Ba₃Ge₂Te₆ (#139); r2SCAN+rVV10; CIELAB lightness L* 56; redness (a*) -5; b* 0.00; colour coordinate C* (CIELAB) 5
Mn2Co2NiIrAl2 (P-4m2); DFT-r2SCAN; CIELAB lightness L* 76; redness (a*) -2; b* 2; colour coordinate C* (CIELAB) 3
Ti3CoBe8 (R3m); DFT-r2SCAN; CIELAB lightness L* 80; redness (a*) 1; b* 2; colour coordinate C* (CIELAB) 2
Cu₅As (#67); DFT-r2SCAN; CIELAB lightness L* 85; redness (a*) 0.00; b* 4; colour coordinate C* (CIELAB) 4
SrPt₂SnSi (#129); DFT-r2SCAN; CIELAB lightness L* 82; redness (a*) -1; b* 5; colour coordinate C* (CIELAB) 5
Ti₂MnGa (#123); DFT-r2SCAN; CIELAB lightness L* 80; redness (a*) -2; b* -3; colour coordinate C* (CIELAB) 4
AuTa₂Se₆ (#12); r2SCAN+rVV10; CIELAB lightness L* 67; redness (a*) -1; b* -1; colour coordinate C* (CIELAB) 1
ordered Ba₀.₅Sr₀.₅IrN (#115); DFT-r2SCAN; CIELAB lightness L* 71; redness (a*) 9; b* 3; colour coordinate C* (CIELAB) 10
Zr₄N₃ (#12); DFT-r2SCAN; CIELAB lightness L* 75; redness (a*) 1; b* 6; colour coordinate C* (CIELAB) 7
Ti₂NbPtN (#123); DFT-r2SCAN; CIELAB lightness L* 79; redness (a*) -1; b* 5; colour coordinate C* (CIELAB) 5
BaMg₂Ag₂Ga₂ (#166); DFT-r2SCAN; CIELAB lightness L* 71; redness (a*) 10; b* -4; colour coordinate C* (CIELAB) 10
Y3Pd12Ga (P4/mmm); DFT-r2SCAN; CIELAB lightness L* 77; redness (a*) -1; b* -4; colour coordinate C* (CIELAB) 4
Y₂ScTe₃ (#71); r2SCAN+rVV10; CIELAB lightness L* 52; redness (a*) 33; b* 10; colour coordinate C* (CIELAB) 34
Rh2TiIn (I4/mmm); DFT-r2SCAN; CIELAB lightness L* 77; redness (a*) 3; b* -4; colour coordinate C* (CIELAB) 5
MgInSn₂ (#123); DFT-r2SCAN; CIELAB lightness L* 93; redness (a*) -1; b* -1; colour coordinate C* (CIELAB) 1
ScTiIrGa (#99); DFT-r2SCAN; CIELAB lightness L* 78; redness (a*) -1; b* 4; colour coordinate C* (CIELAB) 4
CaMgGe₂ (#62); DFT-r2SCAN; CIELAB lightness L* 73; redness (a*) -3; b* -4; colour coordinate C* (CIELAB) 5
Sr2Au7In2 (C2/m); DFT-r2SCAN; CIELAB lightness L* 86; redness (a*) -2; b* 8; colour coordinate C* (CIELAB) 8
Ag₇ZnAl₄ (#12); DFT-r2SCAN; CIELAB lightness L* 85; redness (a*) 0.00; b* 2; colour coordinate C* (CIELAB) 2
HfGa₄Al (#11); DFT-r2SCAN; CIELAB lightness L* 86; redness (a*) -1; b* 0.00; colour coordinate C* (CIELAB) 1
V₂Mn₃Si (#65); DFT-r2SCAN; CIELAB lightness L* 76; redness (a*) 1; b* -1; colour coordinate C* (CIELAB) 2
Mn3Co (Immm); DFT-r2SCAN; CIELAB lightness L* 79; redness (a*) -4; b* 1; colour coordinate C* (CIELAB) 4
ScPd2Ag (P4/mmm); DFT-r2SCAN; CIELAB lightness L* 82; redness (a*) -1; b* -1; colour coordinate C* (CIELAB) 2
C15 NdMg₂; DFT-r2SCAN; CIELAB lightness L* 77; redness (a*) 0.00; b* -3; colour coordinate C* (CIELAB) 3
Pb₂AsI (#166); r2SCAN+rVV10; CIELAB lightness L* 78; redness (a*) -1; b* -5; colour coordinate C* (CIELAB) 5
Ca₂InSn (#11); DFT-r2SCAN; CIELAB lightness L* 74; redness (a*) 2; b* -1; colour coordinate C* (CIELAB) 2
Y6PSe5 (C2/m); DFT-r2SCAN; CIELAB lightness L* 66; redness (a*) 16; b* 45; colour coordinate C* (CIELAB) 48
Ba₂SbS₃ (#71); r2SCAN+rVV10; CIELAB lightness L* 56; redness (a*) 3; b* 10; colour coordinate C* (CIELAB) 10
Cu₅Si₂ (#63); DFT-r2SCAN; CIELAB lightness L* 86; redness (a*) 9; b* 19; colour coordinate C* (CIELAB) 21
Ta₄NiPt (#124); DFT-r2SCAN; CIELAB lightness L* 79; redness (a*) 1; b* 2; colour coordinate C* (CIELAB) 2
Ba₂ZnAl₄Si₃ (#115); DFT-r2SCAN; CIELAB lightness L* 79; redness (a*) 0.00; b* 1; colour coordinate C* (CIELAB) 1
Ag₅SeF₂ (#8); DFT-r2SCAN; CIELAB lightness L* 64; redness (a*) 8; b* 5; colour coordinate C* (CIELAB) 10